Calculated properties

Calculations on the Ag-Pd-Zn compound AgPd2Zn (Fm-3m) (initially in the Fm-3m phase) with r²SCAN yield a ΔEf of -0.3 eV per atom.
With LDA, we obtain for TiRhP (titanium rhodium phosphide) (Pnma) (remark: doubtful: it includes the strain energy of another functional's geometry) a ΔEf of -1.3 eV per atom.
Calculations on Zr4CoNi3Ge4 (zirconium cobalt nickel germanide) (I-42m) with PET-OMat-S (machine-learned potential) yield a ΔEf of -0.7 eV per atom.
With GGA-PBEsol, we obtain for the U-Pt-In compound U2Pt2In (P4/mbm) (remark: not the ground state) a ΔEf of -0.4 eV per atom.
With optB88-vdW, we obtain for WSe3 (tungsten triselenide) (P-421m) (remark: doubtful: it includes the strain energy of another functional's geometry) a ΔEf of 0.2 eV per atom.
With MACE-MPA-0 (machine-learned potential), we obtain for SrPdAuAsSb (P4/nmm) a ΔEf of -0.6 eV per atom.
Calculations on the La-Ga-Pb compound La6GaPb2 (Amm2) with r²SCAN yield a ΔEf of -0.6 eV per atom.
Calculations on As2Ga2S3Te3 (R3m) with PET-MAD-S 1.6 (machine-learned potential) (remark: doubtful: it includes the strain energy of another functional's geometry) yield a ΔEf of -0.2 eV per atom.
With BEEF-vdW, we obtain for the Mn-Fe-Pb compound MnFe2Pb3 (Cmmm) a ΔEf of 0.4 eV per atom.
Calculations on the Hf-Cr-Al compound HfCr4Al3 (P4/mmm) with PET-OMat-S (machine-learned potential) yield a ΔEf of 0.0 eV per atom.
Calculations on FHMg (Ima2) with RPA@r2SCAN yield a ΔEf of -2.0 eV per atom.
With PET-OMat-S (machine-learned potential), we obtain for the Pd-Pt-Ni compound Pd3PtNi6 (Cm) (Cm ordering, 41% unlike pairs) a ΔEf of 0.0 eV per atom.
Calculations on anatase-type zirconia with RPA@r2SCAN yield a ΔEf of -3.6 eV per atom. Experimentally, ZrO2 (baddeleyite, P21/c) has a formation enthalpy of -1100.6 kJ/mol.
Calculations on HfAuF6 (hafnium gold fluoride) (Fm-3m) with GGA-PBEsol yield a ΔEf of -2.5 eV per atom.
With GGA-PBEsol, we obtain for As2BiSc3 (P63/mmc) a ΔEf of -1.2 eV per atom.
Calculations on Ca2Co3Ge2 (Pmma) with GGA-PBE yield a ΔEf of -0.3 eV per atom.